Computed values

With r²SCAN+rVV10, we obtain for a Si dangling bond back-bonded to three Si atoms near the SiO2/Si(001) interface (model 3) (0.8 Å into the Si from interface 2, total charge 0, reaction: Si• + H2O → Si-OH + H) (remark: one path at one site in one model; the bonds that change differ from those named; the released atom ends up bonded, not free; an end point may not be fully relaxed; the path dips below its end; the products have a lower arrangement; not checked against measurements) a final-state energy on the reaction path, measured from the unreacted neutral dangling bond and isolated H2O of -0.22 eV.